Crystal  Symmetry  Theory  Volume [Å³/atom]
Sc6Ni18Si11  Immm  r2SCAN meta-GGA  12
AmEr3S6  P21/m  r2SCAN meta-GGA  23
BaCCoF2O3  P63  r²SCAN+U  13
Ga2PtSc  Cmcm  r2SCAN meta-GGA  17
CuF6HK  P1  r2SCAN meta-GGA  13
Na2FeGeCl6  P1  r²SCAN+U  24
Hf3Rh4Zn  P4/mmm  r2SCAN meta-GGA  16
Am2O2Se  P-3m1  r2SCAN meta-GGA  19
Cu2In3La3  P-62m  r2SCAN meta-GGA  26
C16H12BrNO3  P21  r²SCAN+rVV10  10
AsCuF5  C2/c  r²SCAN+rVV10  13
CoGe2Hf  P4/nmm  r2SCAN meta-GGA  16
RbAuF2  P63/mmc  r2SCAN meta-GGA  26
O8Ta2Te  C2/m  r2SCAN meta-GGA  15
NTiV2  P4/nmm  r2SCAN meta-GGA  12
Cu3InY4  R-3m  r2SCAN meta-GGA  22